PBEsol ΔSCF on HSE06 geometries gives an Al atom (bonded to 1 O at 1.79 Å, 1 C at 1.99 Å and 2 Al at 2.57 to 2.59 Å; 1.2 Å from the defect's centre; 1.2 Å into the amorphous Al2O3 from the interface at the C face (000-1) of 4H-SiC) at an O vacancy (charge -1; spin moment 1 μB; 1.8 Å into the amorphous Al2O3 from the interface at the C face (000-1) of 4H-SiC) in a stack of Al2O3 on 4H-SiC(0001) (remark: atoms' shifts narrowly missed their lab check; one small model of the interface; the mean of any spin-split line; the frozen core made Al's shifts 12% off in test molecules) an Al 2p BE shift (reference: mean peak position inside the amorphous Al2O3, defect absent) of -2.45 eV.

DFT-LDA gives a (001) superlattice of anatase TiO2 and GeO2 (5 and 1 cation planes in turn, stress-free, space group I-4m2, the ideal anatase cell's axes a ≤ b) (remark: the same calculation in r2SCAN+rVV10 missed its lab check) a soft-mode frequency (E ∥ a) of 255 1/cm, a soft-mode frequency along the b axis of 255 1/cm, a wavenumber of the soft transverse optical phonon polarised along c of 388 1/cm, an a-axis soft-mode contribution normalized to the a-axis ionic dielectric constant of 0.50, a soft-mode share of the b-axis lattice permittivity of 0.50 and a Δε_soft/ε_ion along c of 0.22.

r2SCAN molecular dynamics predicts that the N PKA in BN (F-43m) (E_PKA = 29.7 eV, one run, T = 0 K, 184 atoms, CN = 4 (B), initial velocity ≈3° off [100] and 52° off the PKA→bonded neighbor vector, impact parameter b = 0.2 Å to N 3.6 Å ahead) has an E_pot(t = 26.95 fs) − E_pot(perfect crystal) of 24.34 eV, an E_pot(t = 39.63 fs) − E_pot(perfect crystal) of 22.59 eV, an E_pot(t = 58.65 fs) − E_pot(perfect crystal) of 22.39 eV, an E_pot(t = 87.87 fs) − E_pot(perfect crystal) of 21.83 eV and an E_pot(t = 131.21 fs) − E_pot(perfect crystal) of 21.59 eV.

hybrid DFT (HSE06) predicts that H_i-N_C in 4H-SiC (lowest-energy structure taken separately for each charge) (remark: the pair may not be bound; not checked against measurements) has a lowest principal value of the elastic dipole tensor for q = +2, EF = E_VBM (positive = expansive) of -5.8 eV, a second-largest principal value of the elastic dipole tensor Pij at q = +2 with the Fermi level at the valence band edge (positive sign for expansion) of -0.9 eV and a largest principal value of the elastic dipole tensor in charge state +2 with the Fermi level at the VBM (positive for lattice expansion) of 5.6 eV.

one-shot HSE06 on r2SCAN+rVV10 orbitals and geometries gives a free-standing (010) film of 6 cation layers cut from polar orthorhombic (Pca21) Hf0.5Zr0.5O2 (polar axis c, Hf and Zr in alternate planes, 2×1 cell, bare, doped with 1 Ge for Hf per 53 Å² cell, dopants in the second cation layer) (remark: not checked against measurements) a Ge doping energy ΔE with uptake of GeO2 (rutile) and release of HfO2 (monoclinic) of -0.197 eV per Ge.

LC-ωPBE-D3(BJ)/SMD//B3LYP-D4 gives the aqueous cleavage of the Ge-O bond of GeH(SiH3)2-OH (a cluster model of SiGe) by HF (3 further explicit waters, etchant at 1 mol/L, associative path) (remark: this method missed its lab check; the change with temperature is unreliable) a log10(k_Eyring/s⁻¹) per bond at 80 °C with 1 mol/L etchant of 2.3.

r2SCAN+rVV10 gives the etch step (*O)3SiF + HF(g) + NH3(g) → (*O)2SiF2 + *OH + NH3(g) (HF breaking the Si-O back bond, with NH3 as the proton's relay) on a-SiO2 slab carrying 1.4 free OH per nm² of surface (reacting Si: initial d(Si-F) = 1.58 Å, d(Si-O) = 1.62, 1.64, 1.66 Å, 1.66 Å bond broken, 1.45 nm² supercell) (remark: this method missed its lab check on barriers; a barrierless path may exist; a higher saddle may lie on the way; one patch of a glass that a learned potential made; one site of one small amorphous model; the saddle covers only a later part of the step; the surface is metastable, as it has a lower form) a kinetic barrier from the starting point of the reaction pathway of 0.02 eV and a TS energy relative to isolated reactants of -1.70 eV.

DFT (r2SCAN) predicts that C substituting for Si at the (131) twin boundary in C54 TiSi2 (one solute atom per 0.73 nm², with a the shortest axis and c the longest) (remark: not checked against measurements) has a free-surface segregation energy from its most stable form, off the lattice sites beside an empty Si site, in bulk TiSi2 (negative if bound) (solute left where the cleavage finds it) of -1.19 eV.

HSE06 ΔSCF on r2SCAN geometries predicts that a Zn atom (neighbours O at 1.98, 1.98, 2.00, 2.15 and 2.25 Å; nearest metal Zn at 2.77 Å) in amorphous oxide of Ga and Zn in the atomic ratio 1:1 (quenched sample no. 4, free of defects) (remark: not checked against measurements; a learned potential made the glass) has a Zn 2p core-level shift (CLS) from the mean Zn binding energy in the pristine film of -0.28 eV.

ωB97M-V//ωB97X-D3(BJ) gives gaseous NiH(GeH3)Cl2 (remark: spin-contaminated; a species has a lower, rearranged form) a singlet–triplet energy difference (triplet minus singlet) of 9.2 kJ/mol.

LAK on r2SCAN geometries predicts that an O atom (bonded to 1 In and 3 Zn; 2.78 Å from the defect) at an O vacancy holding one H (charge +1; as H on metal; the missing O was bonded to 1 Ga and 3 Zn; nearest metals Ga at 1.8 Å, Zn at 2.0 Å, Zn at 2.3 Å, Zn at 2.8 Å and Ga at 3.4 Å) in non-crystalline In–Ga–Zn oxide with [In]:[Ga]:[Zn] = 1:3:6 (remark: such values missed their lab check; a learned potential made the glass) has a ¹⁷O quadrupolar coupling constant C_Q of -1.53 MHz.

DD-RSH-CAM gives a vanadium-for-aluminum substitution in AlSb (F-43m) (remark: this method missed its lab check on levels) a ZPL energy for electron capture by the 0 charge state of 1.06 eV, a lattice relaxation energy for electron capture by the 0 charge state of 0.17 eV, an average phonon energy for electron capture in charge state 0 of 26 meV, a Huang–Rhys factor S (lower bound, electron capture, q = 0) of 6.5, a classical energy barrier to non-radiative electron capture by the defect in charge state 0 of 1.18 eV and an emission peak energy for radiative electron capture in charge state 0 of 0.89 eV.

HSE06 ΔSCF on r2SCAN geometries predicts that the metal atom (of those within 4 Å) whose 1s level changes most at interstitial H (charge +1) in amorphous phase of InGaZnO4 (3 K/ps quench) (remark: not checked against measurements; a learned potential made the glass; most sites include a lasting rearrangement of the glass) has a site-to-site variation (1σ) in the Zn 2p core-level shift across the 7 sites where the atom in question is Zn of 0.36 eV.

PBEsol (partly with r2SCAN force constants) + T-matrix predicts that the point defect Mg_i in w-AlN (charge state q = 0) (remark: not checked against measurements) has a lowest resonance frequency in phonon scattering from the phase shifts, including broad resonances of 4.1 THz.

DD-r2SCAN gives Va_Be-F_O in wurtzite BeO (P63mc) (lowest-energy structure taken separately for each charge) (remark: the spin is unsure; not checked against measurements) a lowest principal value of the elastic dipole tensor for q = +1, EF = E_VBM (positive = expansive) of 1.8 eV, a second-largest principal value of the elastic dipole tensor Pij at q = +1 with the Fermi level at the valence band edge (positive sign for expansion) of 3.8 eV and a largest principal value of the elastic dipole tensor in charge state +1 with the Fermi level at the VBM (positive for lattice expansion) of 10.1 eV.

DFT (r2SCAN) predicts that tantalum diffusion via vacancies in Ru2Al3 (I4/mmm) (starting from Ta_Ru + V_Ru, lowest-energy pair with Ta moved to the Al site) has a net Bader charge of the Ta atom in the transition state of 0.35 e, a Ta magnetic moment at the saddle point of 0 μ_B, a relaxation volume at the saddle point of 12.1 Å3, a minimum Ta-Al distance at the transition state of 2.68 Å and a minimum Ta-Ru distance at the transition state of 2.75 Å.